DFT results

ScAgSn intermetallic [P63mc, no. 186] by DFT (r2SCAN) -> occupation n_3d per Sc atom 1.8, centroid of the occupied Sc 3d PDOS (EF = 0) -2.04 eV, occupation n_4d per Ag atom 9.7, centroid of the occupied Ag 4d PDOS (EF = 0) -5.76 eV, occupation n_5s per Sn atom 1.5, centroid of the occupied Sn 5s PDOS (EF = 0) -8.11 eV
Sc5Ir6Al [Immm] by DFT (r2SCAN) -> occupation n_3d per Sc atom 1.9, centroid of the occupied Sc 3d PDOS (EF = 0) -3.20 eV, occupation n_5d per Ir atom 8.1, centroid of the occupied Ir 5d PDOS (EF = 0) -3.28 eV, occupation n_3p per Al atom 2.3, centroid of the occupied Al 3p PDOS (EF = 0) -4.26 eV
palladium zinc arsenide Pd6Zn2As [P42/mnm, no. 136] by DFT (r2SCAN) -> occupation n_4p per As atom 3.4, centroid of the occupied As 4p PDOS (EF = 0) -5.38 eV
calcium gold antimonide CaAu4Sb [F-43m, no. 216] by DFT (r2SCAN) -> occupation n_5d per Au atom 9.8, centroid of the occupied Au 5d PDOS (EF = 0) -4.44 eV, occupation n_5s per Sb atom 1.9, centroid of the occupied Sb 5s PDOS (EF = 0) -9.01 eV, occupation n_5p per Sb atom 3.9, centroid of the occupied Sb 5p PDOS (EF = 0) -2.76 eV